When orthorhombic CsNa<sub>2</sub>TaSe<sub>2</sub>S<sub>2</sub> (space group No. 42) is calculated with WC (remark: doubtful: it includes the strain energy of another functional's geometry), the ΔH<sub>mix</sub> relative to CsNa<sub>2</sub>TaS<sub>4</sub> (I-42m) and CsNa<sub>2</sub>TaSe<sub>4</sub> (I-42m) is -5.072 meV/atom.
We ran r2SCAN on CsNa2TaSe3S (space group Cm) and found that its ΔH<sub>mix</sub> relative to CsNa<sub>2</sub>TaS<sub>4</sub> (I-42m) and CsNa<sub>2</sub>TaSe<sub>4</sub> (I-42m) is -0.864 meV/atom.